compound, symmetry, functional, result
tetragonal Li5Ce5Si4N12, P-4b2, r2SCAN, mean Bader basin volume (Li) 3.3 Å³; mean Bader basin volume (Ce) 18.9 Å³; mean Bader basin volume (Si) 3.3 Å³; mean Bader basin volume (N) 17.3 Å³
orthorhombic ZrPdZn, Immm, r2SCAN, mean Bader basin volume (Zr) 14.7 Å³; mean Bader basin volume (Pd) 20.3 Å³; mean Bader basin volume (Zn) 14.9 Å³
Ba2Pt3AgZn4, P-4m2, r2SCAN, mean Bader basin volume (Ba) 24.6 Å³; mean Bader basin volume (Pt) 27.1 Å³; mean Bader basin volume (Ag) 21.0 Å³; mean Bader basin volume (Zn) 15.0 Å³
triclinic Cu7Zn4Al, P-1, r2SCAN, mean Bader basin volume (Cu) 13.0 Å³; mean Bader basin volume (Zn) 12.4 Å³; mean Bader basin volume (Al) 7.7 Å³
tetragonal MnCrNbO6, P42nm, r²SCAN+U, mean Bader basin volume (Mn) 6.7 Å³; mean Bader basin volume (Cr) 7.7 Å³; mean Bader basin volume (Nb) 8.8 Å³; mean Bader basin volume (O) 11.6 Å³
hexagonal Tl3W2Cl9, P63/mmc, r²SCAN+U+rVV10, mean Bader basin volume (Tl) 30.6 Å³; mean Bader basin volume (W) 14.1 Å³; mean Bader basin volume (Cl) 27.2 Å³
orthorhombic Ba4GeSb, Pnma, r2SCAN, mean Bader basin volume (Ba) 34.6 Å³; mean Bader basin volume (Ge) 51.4 Å³; mean Bader basin volume (Sb) 58.0 Å³
monoclinic C13H20Cl2N2Ru, Cc, r²SCAN+rVV10, mean Bader basin volume (N) 13.0 Å³; mean Bader basin volume (H) 6.1 Å³; mean Bader basin volume (Ru) 12.6 Å³; mean Bader basin volume (C) 9.6 Å³; mean Bader basin volume (Cl) 28.5 Å³
orthorhombic SrIn5Ga2, Immm, r2SCAN, mean Bader basin volume (Sr) 22.1 Å³; mean Bader basin volume (In) 27.7 Å³; mean Bader basin volume (Ga) 24.3 Å³
Ba2Ca2Bi2Se, I4/mmm, r²SCAN+rVV10, mean Bader basin volume (Ba) 33.7 Å³; mean Bader basin volume (Ca) 15.2 Å³; mean Bader basin volume (Bi) 66.3 Å³; mean Bader basin volume (Se) 33.5 Å³
Ca2TaPt3Si4, P-4m2, r2SCAN, mean Bader basin volume (Ca) 12.9 Å³; mean Bader basin volume (Ta) 16.2 Å³; mean Bader basin volume (Pt) 25.9 Å³; mean Bader basin volume (Si) 14.8 Å³
tetragonal PbPd2O4, I41/a, r2SCAN, mean Bader basin volume (Pb) 15.3 Å³; mean Bader basin volume (Pd) 13.7 Å³; mean Bader basin volume (O) 10.7 Å³
orthorhombic Y6ScIn5, Immm, r2SCAN, mean Bader basin volume (Y) 19.4 Å³; mean Bader basin volume (Sc) 20.5 Å³; mean Bader basin volume (In) 37.3 Å³
rhombohedral YCuAl2, R-3m, r2SCAN, mean Bader basin volume (Y) 16.5 Å³; mean Bader basin volume (Cu) 21.4 Å³; mean Bader basin volume (Al) 16.9 Å³
orthorhombic YSc2P3, Immm, r2SCAN, mean Bader basin volume (Y) 14.3 Å³; mean Bader basin volume (Sc) 10.9 Å³; mean Bader basin volume (P) 28.4 Å³
Ca3Mg3Ga8, Immm, r2SCAN, mean Bader basin volume (Ca) 14.6 Å³; mean Bader basin volume (Mg) 9.8 Å³; mean Bader basin volume (Ga) 26.4 Å³
monoclinic Sr6Ge2NS, P21/c, r²SCAN+rVV10, mean Bader basin volume (Sr) 22.0 Å³; mean Bader basin volume (Ge) 56.0 Å³; mean Bader basin volume (N) 22.0 Å³; mean Bader basin volume (S) 33.9 Å³
tetragonal ZrCoNiSi2, I-4m2, r2SCAN, mean Bader basin volume (Zr) 13.7 Å³; mean Bader basin volume (Co) 12.9 Å³; mean Bader basin volume (Ni) 13.0 Å³; mean Bader basin volume (Si) 14.1 Å³
tetragonal Ti2Pd2AlSb, I-42d, r2SCAN, mean Bader basin volume (Ti) 11.4 Å³; mean Bader basin volume (Pd) 26.6 Å³; mean Bader basin volume (Al) 10.2 Å³; mean Bader basin volume (Sb) 25.7 Å³
tetragonal LaSc2In2, P4/mbm, r2SCAN, mean Bader basin volume (La) 27.0 Å³; mean Bader basin volume (Sc) 14.3 Å³; mean Bader basin volume (In) 35.6 Å³
rhombohedral YNi2RuGa4, R-3m, r2SCAN, mean Bader basin volume (Y) 16.8 Å³; mean Bader basin volume (Ni) 14.4 Å³; mean Bader basin volume (Ru) 16.2 Å³; mean Bader basin volume (Ga) 15.8 Å³
rhombohedral SrNiCu2Ga4, R-3m, r2SCAN, mean Bader basin volume (Sr) 20.5 Å³; mean Bader basin volume (Ni) 12.7 Å³; mean Bader basin volume (Cu) 15.2 Å³; mean Bader basin volume (Ga) 18.4 Å³
CoAgAl2, P4/mmm, r2SCAN, mean Bader basin volume (Co) 20.1 Å³; mean Bader basin volume (Ag) 20.1 Å³; mean Bader basin volume (Al) 7.5 Å³
orthorhombic MgSb3, Pmm2, r²SCAN+rVV10, mean Bader basin volume (Mg) 7.8 Å³; mean Bader basin volume (Sb) 34.9 Å³
monoclinic Zn3Al, C2/m, r2SCAN, mean Bader basin volume (Zn) 15.6 Å³; mean Bader basin volume (Al) 12.7 Å³
monoclinic Ba6Ag2O, P21/c, r2SCAN, mean Bader basin volume (Ba) 39.8 Å³; mean Bader basin volume (Ag) 51.7 Å³; mean Bader basin volume (O) 18.0 Å³
YMg11Al, C2/m, r2SCAN, mean Bader basin volume (Y) 22.9 Å³; mean Bader basin volume (Mg) 14.3 Å³; mean Bader basin volume (Al) 69.7 Å³
orthorhombic SrZn2AsN, Cmcm, r2SCAN, mean Bader basin volume (Sr) 17.5 Å³; mean Bader basin volume (Zn) 13.6 Å³; mean Bader basin volume (As) 26.8 Å³; mean Bader basin volume (N) 16.2 Å³
hexagonal Hf2VAl3, P63/mmc, r2SCAN, mean Bader basin volume (Hf) 17.6 Å³; mean Bader basin volume (V) 16.0 Å³; mean Bader basin volume (Al) 17.7 Å³
ScIn2NpO8, Cmmm, r2SCAN, mean Bader basin volume (Sc) 8.7 Å³; mean Bader basin volume (In) 11.8 Å³; mean Bader basin volume (Np) 13.2 Å³; mean Bader basin volume (O) 14.0 Å³
Pd4Ag4Au5, I4/m, r2SCAN, mean Bader basin volume (Pd) 16.0 Å³; mean Bader basin volume (Ag) 15.2 Å³; mean Bader basin volume (Au) 18.1 Å³
PrCd, Pm-3m, r2SCAN, mean Bader basin volume (Pr) 25.6 Å³; mean Bader basin volume (Cd) 32.4 Å³